Calculated properties

orthorhombic palladium monosilicide, under biaxial strain of +4.5% in the (010) plane by WC → density of states within about 0.2 eV of the Fermi level 0.301 states/eV per atom
Pb3Ti2SnO9 (P4mm) by DFT (PBE) (remark: doubtful: it includes the strain energy of another functional's geometry) → energy of formation -1.9 eV/atom
TiCoNi$_2$Al$_2$ intermetallic (No. 38) by PET-OMat-S (machine-learned potential) → energy of formation -0.5 eV/atom
ordered AlAs$_{0.4}$Sb$_{0.6}$ (No. 119) by DFT (PBEsol) → elastic constant C13 45.21 GPa, elastic constant C33 88.29 GPa, elastic constant C44 40.60 GPa
Cs2SnGeI6 (P4/mmm), at 1.5 GPa by PBE+D3 → volume 43 Å³/atom
half-Heusler IrMnSb (No. 216) by r2SCAN meta-GGA → density of states within about 0.2 eV of the Fermi level 0.488 states/eV per atom, mean Fermi velocity 5.236 10⁵ m/s, spin polarisation near the Fermi level 24.50 %, largest spin moment on one atom 3.605 μB
Na3Li3Sb2 (P3m1) by RPBE → hole mass (harmonic mean over directions) 0.320 m_e
ZrGeSi$_4$N$_8$ (No. 160) by PET-OMAD-S (machine-learned potential) → volume 9 Å³/atom